Calculated properties

According to r2SCAN molecular dynamics, one impact of a neutral 25 eV Ar atom on mixed H/Br-terminated Si(111) obtained by exchanging 5.2 H per nm² for Br on the fully H-capped top Si atoms (vertical incidence, aimed 0.1 Å from the highest Si, line passing 0.11 Å from an H at z = +1.5 Å and 0.10 Å from an Si at z = 0 (z up from the top), slab 0 K) (remark: not checked against measurements; a longer run might end differently; one trajectory, not a mean) has a number of target bonds broken and not re-formed of 0.00.

According to r2SCAN molecular dynamics, one impact of a neutral 50 eV Ar atom on clean TiN(100) surface (normal incidence, impact line 1.08 Å from a top N atom and 1.12 Å from a Ti atom 0.2 Å below the top, slab at 0 K) (remark: not checked against measurements; one trajectory, not a mean) has a broken-bond count in the slab among the atoms that remain, after relaxation of 6 and a number of new slab bonds among the atoms that stay, after relaxing of 3.

At the r2SCAN molecular dynamics level, one impact of a neutral 15 eV Ar atom on amorphous InGaZnO₄ with no surface termination (normal incidence, impact line 0.86 Å from an O atom 2.0 Å below the top and 1.02 Å from a Zn atom 2.0 Å below the top, slab at 0 K) (remark: not checked against measurements; one trajectory, not a mean; a learned potential made the glass) shows a number of target bonds broken and not re-formed of 0.00.

At the r2SCAN molecular dynamics level, one impact of a neutral 35 eV Ar atom on adsorbate-free Si₀.₅Ge₀.₅(100) with p(2×2) dimer buckling (normal incidence, aimed 0.1 Å from the middle of the widest gap between the top atoms, path passing 0.51 Å from Ge 2.9 Å below the top and 1.52 Å from Ge 4.3 Å below the top, slab at 0 K) (remark: not checked against measurements; not converged with the k-mesh; one trajectory, not a mean) shows a broken-bond count in the slab among the atoms that remain, after relaxation of 10 and a number of new slab bonds among the atoms that stay, after relaxing of 9.